crystal  space group  case  method  remark  E_vac − E_CBM [eV]
MnBi₂Se₂Te₂  R3m  2D sheet, 1 layer  rev-vdW-DF2  doubtful  4.1
InAl2N3  P3m1  (11-20) surface, 8.1 Å film  PBE+D3  -  4.0